Calculated properties

At the r2SCAN meta-GGA level, V2MoGe (Ama2, orthorhombic) (on the lattice of V2MoSi) shows a nearest-neighbor distance averaged over all atoms of 2.432 angstrom and a mean distance between the germanium site and the 12 closest atoms of 2.656 angstrom.
At the MACE-MPA-0 (machine-learned potential) level, EuPdRuGe2 (I-4m2, tetragonal) shows an elastic tensor component C44 of 47.30 GPa, an isotropic Poisson ratio (VRH) of 0.301, a polycrystalline longitudinal sound velocity of 4.014 km s⁻¹, a polycrystalline shear wave velocity of 2.143 km s⁻¹ and a Θ_D (elastic) of 266.4 K.
At the HSE06 hybrid DFT level, anticotunnite Li2O (+1.5% uniaxial strain along [001], other dimensions held) shows a calculated band gap E_g of 7.36 eV. Experiment gives unstrained Li2O (Fm-3m) a band gap of 8.0 eV (single crystal).
At the PBEsol+SOC level, MnCuZn6 (P4/mmm, tetragonal) (+3% biaxial strain in the (001) plane, other dimensions held) shows a calculated band gap E_g of 0.00 eV.
According to DFT-LDA, NbPt6Ga (P4/mmm, tetragonal) has a mean atomic volume of 14.8 Å3/atom.
According to DFT (PBEsol), Ni7Sn (P-6m2, hexagonal) (-3.6% biaxial strain in the (0001) plane) has an electronic density of states near the Fermi level (within about 0.2 eV) of 1.471 states/eV per atom, an electron spin polarization in an energy window around E_F of -49.79 %, a largest local spin magnetic moment μ_spin of 0.392 μB, an energy relative to the unstrained structure of 40.58 meV atom⁻¹ and an average of the two in-plane principal stresses (tension taken as positive) of -16.96 GPa.
At the HSE06+D3 level, C7H7NO2Te4 (P21/c) shows a mean atomic volume of 14.9 Å3/atom.
At the rVV10 level, C10H4Cl4N2O2 (C2/c, monoclinic) (at 4.5 GPa) (remark: without LO-TO splitting) shows a highest phonon wavenumber at q = 0 (without LO–TO splitting) of 3147 1/cm.
At the DFT (PBEsol) level, TaW4Cr4 (I4/mmm, tetragonal) (+1% biaxial strain in the (001) plane) shows a mean atomic volume of 14.2 Å3/atom.
According to DSH, wolframite-type ZnWO4 has a calculated band gap E_g of 5.24 eV.
According to r2SCAN meta-GGA, TaCoNi2 (Amm2, orthorhombic) (+1.5% biaxial strain in the (001) plane) has a cell parameter a of 4.211 angstrom, a length of lattice vector b of 5.263 angstrom, a lattice constant c of 8.713 angstrom, a volumetric mass density of 12.29 g/cm3, a nearest-neighbor distance averaged over all atoms of 2.475 angstrom and a minimum distance from Ni to its nearest neighbors of 2.455 angstrom.
At the HSE06 hybrid DFT level, DyNiAl2 (Cmcm, orthorhombic) shows an electronic density of states near the Fermi level (within about 0.2 eV) of 0.369 states/eV per atom, an electron spin polarization in an energy window around E_F of -27.02 % and a largest local spin magnetic moment μ_spin of 5.081 μB.
At the DFT (PBEsol) level, LaB6 (Pm-3m, cubic) shows an electronic density of states near the Fermi level (within about 0.4 eV) of 0.138 states/eV per atom, a modulus of rigidity (Hill average) of 135.0 GPa, a VRH Young's modulus of 324.1 GPa, an isotropic Poisson ratio (VRH) of 0.201, a polycrystalline longitudinal sound velocity of 8.663 km s⁻¹ and a polycrystalline shear wave velocity of 5.301 km s⁻¹. Experimentally, it has a Young's modulus of 400 GPa and a Poisson's ratio of 0.2.
According to r²SCAN+rVV10, MnSe (P-3m1) (-1% biaxial strain in the (0001) plane) has an ε_⊥ (normal to the (0001) plane) of 1.351 %.
At the AM05 level, CaIn2Te4 (I422, tetragonal) shows a calculated band gap E_g of 0.63 eV.
According to PET-OMat-S (machine-learned potential), HfZrNbSe6 (P3m1, trigonal) (remark: doubtful: it relaxed to a cell whose proportions differ from the given one's by over 8%) has a formation enthalpy of -0.80 eV/atom.